First-principles data

Task: estimate the LAK on r²SCAN geometries result for a Ga atom (bonded to 5 O; to 4 O without the defect; 2.59 Å from the defect) at interstitial H (charge -1; as a hydroxyl; nearest metals Ga at 2.4 Å, Ga at 2.6 Å, Zn at 2.6 Å, Ga at 2.7 Å and Zn at 2.9 Å) in amorphous gallium-zinc oxide (5:1 Ga:Zn) (remark: such values missed their lab check; a learned potential made the glass; metals trap two of the electrons; includes a lasting rearrangement of the glass).
Answer: ⁷¹Ga quadrupolar coupling constant C_Q 26.8 MHz

Q: What does HSE06 on r²SCAN geometries give for a Ga atom (bonded to 4 O; 3.67 Å from the defect) at interstitial H (charge -1; as H on metal; nearest metals Ga at 1.5 Å, Ga at 2.6 Å, Ga at 2.7 Å, In at 2.8 Å and Ga at 3.1 Å) in amorphous indium-gallium oxide (1:5 In:Ga) (remark: such values missed their lab check; a learned potential made the glass; usually not the lowest form at this charge; includes a lasting rearrangement of the glass)?
A: The ⁷¹Ga quadrupolar coupling constant C_Q is 23.2 MHz.